Calculated properties

[PBE+rVV10L] Cu3Au-type Pt3Zn: formation energy from the elements = -0.32 eV/atom
[PW91] trigonal CrTiHfN3 (P3m1, No. 156) (remark: doubtful: it includes the strain energy of another functional's geometry): formation energy from the elements = -1.27 eV/atom
[DFT-PBE] triclinic Ge2Sb2Te5 (P1, No. 1), ordered P1 structure with 44% unlike-atom pairs: formation energy from the elements = -0.08 eV/atom [expt.: Ge2Sb2Te5 (layered tetradymite-like, P-3m1): formation enthalpy -96.16 kJ/mol (298 K, silver-saturated, extrapolated from 455-505 K, EMF of galvanic cells)]
[PET-OMat-S (machine-learned potential)] monoclinic Ga3Al3P2N4 (Cm, No. 8): formation energy from the elements = -0.70 eV/atom
[DFT-PBE] hexagonal Cd3ZnO4 (P-6m2, No. 187): formation energy from the elements = -1.05 eV/atom
[PBE+D3(BJ)] trigonal NaLiNbS2 (P3m1, No. 156): formation energy from the elements = -0.97 eV/atom
[rev-vdW-DF2] 3R-NbS2 (R3m): formation energy from the elements = -1.23 eV/atom [expt.: NbS2 (phase not stated): formation enthalpy -1.23 eV/atom (298.15 K)]
[DFT-PBE] tetragonal Pb2HfTiO6 (P4/mmm, No. 123): formation energy from the elements = -2.42 eV/atom